formula, case, functional, remark, ionization potential (IP) on the positive-polarization side [eV], ionization potential of the negatively polarized surface [eV], Eea (positively polarised face) [eV], EA (negative polar face) [eV], calculated band gap (counting any surface states) [eV]
a free-standing (111) film of 5 cation layers cut from polar orthorhombic (Pca21) Hf0.5Zr0.5O2, "polar axis c, Hf and Zr in alternate planes, with 1 NH3 taken up on each face per 45 Å² cell", one-shot HSE06 on r²SCAN+rVV10 orbitals and geometries, not checked against measurements; sensitive to the arrangement of H; the k-mesh can miss a band edge, 5.02, 6.56, 0.84, 2.38, 4.18